Simulation summary

LaScSn (I4/mmm, #139) by r2SCAN → 450 nm reflectance 42 %, 550 nm reflectance 46 %, 633 nm reflectance 49 %, 650 nm reflectance 50 %
Mg4Pd (I41/a) by r2SCAN → principal component of the electric field gradient at the magnesium site 1.53 ×10²¹ V/m², asymmetry parameter of the electric field gradient at Mg 0.16, magnitude of the Mg quadrupole coupling constant 7.34 MHz, maximum magnesium nuclear quadrupole resonance (NQR) frequency 2.19 MHz
Ba$_2$Pd$_3$Bi$_5$ (Ibam, #72) by r²SCAN+rVV10 → E$_{form}$ -0.62 eV per atom
Sc13In2 (P-1) by r2SCAN → Sc 3d electron count per atom (filled states) 1.8, normalized first moment of the occupied Sc 3d projected density of states about E$_F$ -0.90 eV, In 5s electron count per atom (filled states) 1.3, normalized first moment of the occupied In 5s projected density of states about E$_F$ -5.87 eV, In 5p electron count per atom (filled states) 2.9, normalized first moment of the occupied In 5p projected density of states about E$_F$ -1.97 eV
Y$_2$W$_2$O$_7$(TeO$_3$)$_2$ (P$\bar{1}$, #2) by r2SCAN → electron mass 3° off the [101] direction 3.2 m₀, effective electron mass at 25° to the a direction 13 m₀, effective electron mass in the b direction 37 m₀
AgF$_2$ (Cmce, #64) by r²SCAN+rVV10 → bulk modulus K 63 GPa
FeRu$_4$Ga$_3$ (P4/mmm, #123) by r2SCAN → Fermi-level DOS projected onto Fe 3d orbitals (per eV per Fe atom) 0.38, Fermi-level DOS projected onto Ru 4d orbitals (per eV per Ru atom) 1.38, Fermi-level DOS projected onto Ga 4s orbitals (per eV per Ga atom) 0.009, Fermi-level DOS projected onto Ga 4p orbitals (per eV per Ga atom) 0.13
La3AuAl3Sn2 (P-62m) by r2SCAN → principal component of the electric field gradient at the lanthanum site 4.06 ×10²¹ V/m², asymmetry parameter of the electric field gradient at La 0.72, magnitude of the La quadrupole coupling constant 20.2 MHz, maximum lanthanum nuclear quadrupole resonance (NQR) frequency 4.10 MHz, principal component of the electric field gradient at the aluminum site 1.12 ×10²¹ V/m², asymmetry parameter of the electric field gradient at Al 0.09